First-principles data

orthorhombic SrO2 in Immm, no. 71, (100) surface, 6.3-Å-thick slab by HSE06+BSE => binding energy of the lowest direct exciton 1.929 eV, energy of the lowest bright exciton 2.437 eV
monoclinic CoAsO4 in C2/m, no. 12, two-dimensional structure, number of layers: 1 by HSE06+BSE => binding energy of the lowest direct exciton 2.322 eV, energy of the lowest bright exciton 3.192 eV
KCl2 in P-1 by G0W0+BSE => binding energy of the lowest direct exciton 2.549 eV, energy of the lowest bright exciton 4.173 eV, refractive index at 589 nm with excitons 1.863
beta-cristobalite-type GeO2 in I-42d, no. 122 by HSE06+BSE => binding energy of the lowest direct exciton 1.136 eV, energy of the lowest bright exciton 4.804 eV, reflectance at 589 nm 7.004 %, refractive index at 589 nm 1.720; vs experimental value: GeO2 (crystalline, 4-coordinated Ge, P3121): refractive index 1.708 (at 589 nm, mean over crystal directions if anisotropic)
rhombohedral Cu2SnBr6 in R-3, no. 148, two-dimensional structure, number of layers: 1 by HSE06+BSE => binding energy of the lowest direct exciton 0.839 eV, energy of the lowest bright exciton 1.124 eV
BaSb2Ga2O7 in R32 by HSE06+BSE => binding energy of the lowest direct exciton 0.855 eV, energy of the lowest bright exciton 3.690 eV, refractive index at 589 nm with excitons 2.047
orthorhombic Cu2SnS3 in Imm2, no. 44, (010) surface, 5.7-Å-thick slab by HSE06+BSE => binding energy of the lowest direct exciton 0.574 eV, energy of the lowest bright exciton 0.875 eV
HfSnS4 in C2/c, sheet, 1 layer by HSE06+BSE => binding energy of the lowest direct exciton 0.788 eV, energy of the lowest bright exciton 1.439 eV
orthorhombic La2SeS3 in Imm2, no. 44 by G0W0+BSE (remark: doubtful) => binding energy of the lowest direct exciton 0.303 eV, refractive index at 589 nm with excitons 2.528
LaAlTa2O8 in P2 by HSE06+BSE (remark: doubtful) => binding energy of the lowest direct exciton 0.862 eV, energy of the lowest bright exciton 4.627 eV, refractive index at 589 nm with excitons 2.200
trigonal ZrSn2Se6 in P-31m, no. 162, two-dimensional structure, number of layers: 1 by HSE06+BSE => binding energy of the lowest direct exciton 0.456 eV, energy of the lowest bright exciton 0.932 eV
trigonal RbCdSbCl6 in P312, no. 149 by HSE06+BSE => binding energy of the lowest direct exciton 1.046 eV, energy of the lowest bright exciton 3.351 eV, refractive index at 589 nm with excitons 2.079